Calculated properties

amorphous InGaZnO4 of low density (4.75 g/cm³), O atom (bonded to 1 In, 1 Ga and 1 Zn; 2.73 Å from the defect) at an O vacancy (charge +2; the missing O was bonded to 2 In, 1 Ga and 1 Zn; nearest metals Ga at 2.1 Å, In at 2.2 Å, In at 2.7 Å, Zn at 2.9 Å and Ga at 3.1 Å) by r2SCAN meta-GGA (remark: such values missed their lab check; a learned potential made the glass; includes a lasting rearrangement of the glass) => ¹⁷O quadrupole coupling C_Q (eQV_zz/h) 5.20 MHz, EFG asymmetry parameter η 0.15
one Kr atom on free-standing graphene with a ten-atom hole (two fused rings) whose 8 rim atoms each carry one H, at the bottom of the physisorption potential well by r²SCAN+rVV10 => total spin moment Ms 0.00 Bohr magnetons
CH3CH(CH3)NCHCHNC(CH2)CH3/NiAl(110) with mixed Al/Ni termination by r²SCAN+rVV10//rev-vdW-DF2 (remark: the same calculation in rev-vdW-DF2 missed its lab check) => adsorption energy ΔE_ads (exothermic negative) -3.03 eV, E_f [CH4(g)/NH3(g)/H2(g) reference] 7.84 eV
alpha-quartz SiO2 (P3221), C on Si's site next to interstitial H, charge +1, C1 symmetry, atom: the defect's C, with 3 O as neighbours by r2SCAN meta-GGA => highest local vibrational mode (LVM) frequency with only this atom allowed to move 1318 cm^-1, second-highest vibrational wavenumber from the single-atom partial Hessian (all other atoms frozen) 1280 cm^-1, Einstein wavenumber along the softest principal axis (all other atoms fixed) 645 cm^-1
+2 charge state of the peroxide created when holes self-trap in amorphous Ga2O3, on atoms within a few Å of an O site at the top of the valence band, originally bonded to Ga at 1.78 Å, Ga at 1.78 Å by HSE06 (relaxed in HSE06) (remark: a learned potential made the glass; not checked against measurements, and a related check on crystals missed; one site in one model) => U_eff -0.65 eV
pristine (100) surface of TiN, reaction [C6H3N3]H* + RuO4 → [C6H3N3]ORuO2(OH)* at a full inhibitor layer of benzotriazole (bound by benzotriazole → C6H4N3* + ½ H2; 5.0 per nm²), in-plane cell area 1.78 nm², pressure of the gas 10 Pa by transition-state theory on rev-vdW-DF2//r²SCAN+rVV10 (remark: not checked against measurements; from a constrained structure, not a true saddle; the true top may be higher; with estimated vibrations) => base-10 logarithm of the reverse rate coefficient in s⁻¹ at 250 °C -0.5, base-10 logarithm of the reactive sticking coefficient, 250 °C -5.8
slab model of the antipolar orthorhombic Pbca HfO2 (100) surface (free-standing, 6 cation layers), Miller indices referred to a 10.0 × 5.2 × 5.0 Å cell, 1 HF adsorbed per 26 Å² surface cell on each side by r²SCAN+rVV10 (remark: not checked against measurements; sensitive to the arrangement of H) => magnitude of the vacuum-level step across the film 0.00 eV, change in ionization potential relative to the bare film (from the bulk VBM, averaged over both surfaces) 0.43 eV
RuO4 adsorbed on bare monoclinic ZrO2(-111), coverage 0.75 per nm², intact by HSE06-D3//r²SCAN+rVV10 (remark: not checked against measurements) => adsorbate binding energy Eb (more negative = stronger binding) -1.11 eV
CO on P's site in free-standing monolayer phosphorene by rev-vdW-DF2 => ground-state charge for electron chemical potential at midgap 0.00 e
PtO* on Pt(111) by rev-vdW-DF2 => change in zero-point energy upon adsorption 0.03 eV, total net Bader charge summed over the adsorbate atoms -0.04 e, ΔΦ upon adsorption (1 adsorbate per 1.29 nm²) 0.40 eV, highest-frequency harmonic mode of the adsorbate 861 cm^-1
aqueous conversion of [Cu(OH)(H2O)5]⁺ (octahedral, doublet) to [Cu(OH)(H2O)4]⁺ (square pyramidal, doublet), reaction balanced with liquid water by r²SCAN-D4/SMD//B3LYP-D4 with no outer waters (remark: not checked against measurements) => standard Gibbs free energy change at 25 °C 2.1 kJ mol⁻¹
gas-phase electron-impact dissociative ionization CF3CF2CH3 + e⁻ → CF3CF2CH2⁺ (rearranged) + H + 2e⁻, parent molecule: 1,1,1,2,2-pentafluoropropane by ωB97M-V//ωB97X-D3(BJ) => reaction threshold energy from thermochemistry at 0 K 12.51 eV
pre-fluorinated wurtzite ZnO(10-10) (rearranged, F-bearing) that has lost 0.7 O/nm² and gained 2 F in place of each lost atom, reaction O(surface) + 2 HF(g) → 2 F(surface) + H2O(g), periodic surface cell, 1.34 nm² in area by rev-vdW-DF2//r²SCAN+rVV10 (remark: not checked against measurements; a rebuilt layer, which a real surface needn't reach) => mean differential reaction energy over the range from zero to this coverage -1.22 eV
LaMg4Cu (P-62m), r2SCAN structure by r²SCAN + SOC + Boltzmann transport with a constant mean free path (remark: the same calculation in r2SCAN missed its lab check; so anisotropic that a polycrystal's value can lie far from the mean) => ordinary RH (B ∥ a, B → 0, 295 K) 1.54 ×10⁻¹⁰ m³/C, low-field ordinary Hall coefficient RH at 295 K for B ∥ c 8.33 ×10⁻¹⁰ m³/C, directional mean of the ordinary Hall coefficient for ωcτ ≪ 1 at 295 K (RH < 0 for electrons) 3.80 ×10⁻¹⁰ m³/C
(0001) surface of GaN with hydrogen coverage outside the reaction site and a single magnesium atom in the nearest like top-layer position not bonded to that site, reaction CH3* + H* → CH4(g) (recombinative desorption) at two neighbouring top atoms (Ga-CH3 and Ga-H), 0.75 ML H coverage, 1.05 nm² surface cell by r²SCAN+rVV10 (remark: not checked against measurements; other bonds change too; the surface rearranged as it relaxed) => energy change of reaction, final state = separated products -0.06 eV, reaction energy with products still adsorbed -0.38 eV
bond scission of adsorbed OOH that gives OH* and O* on iridium (111) by RPBE//rev-vdW-DF2 (remark: not checked against measurements) => ΔE_rxn (species adsorbed separately) -2.28 eV
surface reaction SiH3Cl_ad → SiH2Cl_ad + H_ad on Si-terminated MoSi2(112) (tetragonal phase) in the presence of 14.5 coadsorbed F per nm², slab area 1.24 × 10⁻¹⁴ cm² per cell by optB88-vdW//rev-vdW-DF2 (remark: the same calculation in rev-vdW-DF2 missed its lab check on clean surfaces' barriers; the surface itself rearranges; the layer rearranges into a higher form than its reference, and a lower one may exist; the layer has a lower arrangement that the search missed; may include a further rebuilding of the surface) => Ea,rev (from separately adsorbed products) 1.41 eV
isolated neutral Se–Hf atom pair, lowest-energy state found, with respect to the isolated atoms by scalar-relativistic r²SCAN (remark: not checked against measurements; lacks spin-orbit coupling, which matters here) => pair interaction energy at an interatomic distance of 1.6 Å 10.23 eV, pair interaction energy at an interatomic distance of 1.8 Å 0.247 eV, pair interaction energy at an interatomic distance of 2 Å -3.991 eV, pair interaction energy at an interatomic distance of 2.2 Å -5.370 eV
decomposition SiH3Cl* → SiH3* + Cl* over Si-terminated PtSi(011), indexed with b < a < c by harmonic transition-state theory on r²SCAN+rVV10//rev-vdW-DF2 (remark: the same calculation in rev-vdW-DF2 missed its lab check on barriers) => log10(kf/s⁻¹) at 200 °C 7.4, log10(kf/s⁻¹) at 300 °C 8.2, log10(kf/s⁻¹) at 400 °C 8.7, log10 of the site-normalized backward rate constant in s⁻¹ at unit coverages, 300 °C -5.7, log10 of the reactive sticking coefficient at 300 °C -4.0
I4/mmm Pt2Si(112) with one adsorbed N atom per cell, 137 Å² surface supercell by PBEsol + Boltzmann transport (remark: the same calculation in r2SCAN missed its lab check on pure metals) => drift-momentum loss fraction 1 − p on electron scattering (specular = 0) 0.845, resistivity size-effect coefficient per surface, Δρ × t, thick-film limit, average over current directions 25.51 μΩ cm nm, thickness-normalised excess resistivity Δρ·d for one surface of a thick film, current in the [11-1] direction 20.38 μΩ cm nm, thickness-normalised excess resistivity Δρ·d for one surface of a thick film, current in the [1-10] direction 30.64 μΩ cm nm, defect cross-section for diffuse scattering 8.9 Å², Δ(ρt)/nd with nd in nm⁻² (clean surface as reference) 2.68 μΩ cm nm
isolated neutral Be–Rh atom pair, different orbitals for different spins, lowest state found by scalar-relativistic r²SCAN => Nα − Nβ at R = 0.9 Å 1, Nα − Nβ at R = 1 Å 1, Nα − Nβ at R = 1.1 Å 1, Nα − Nβ at R = 1.2 Å 1, Nα − Nβ at R = 1.3 Å 1, Nα − Nβ at R = 1.4 Å 1
zinc blende ZnO with Li on 16.7% of the cation sites and B on 16.7% of the cation sites, stress-free, one quasi-random Zn32Li8B8O48 cell by r²SCAN+rVV10 => volume per cation site 21.14 Å^3
LaRu4Sb12 (Im-3), r2SCAN structure by r²SCAN + SOC + Boltzmann transport with a constant relaxation time (remark: the same calculation in r2SCAN missed its lab check on Hall coefficients for a constant mean free path) => normal Hall coefficient at 295 K (low field, negative for n-type conduction) 20.5 ×10⁻¹⁰ m³/C
Sc-substituted perovskite SrTiO3 (1 Sc_Ti + 1 H_i per 8 f.u.), most favorable arrangement found, P1 symmetry, no external stress by r²SCAN+rVV10 (remark: not checked against measurements) => effective coordination number of Ti 5.6, largest deviation of Ti from its ideal lattice site 0.20 Å, mean bond distance around Sc 2.076 Å, minimum first-shell bond length R_min of Sc 2.049 Å, effective coordination number of Sc 6, largest deviation of Sc from its ideal lattice site 0.06 Å